Calculated properties

- ordered Ta0.5Nb0.5Ru2Co (space group I4/mmm): DFT (PBEsol) elastic modulus C33 395.6 GPa, elastic modulus C44 190.1 GPa, Poisson's ratio (Voigt–Reuss–Hill average) 0.296, isotropic aggregate VP 6.180 km/s, polycrystalline transverse sound velocity 3.325 km/s, Debye temperature from elastic constants 465.0 K
- Cu4CaAs2 (space group R-3m): MACE-MPA-0 (machine-learned potential) min. optical phonon freq. at Γ (imag. as negative) 66.16 1/cm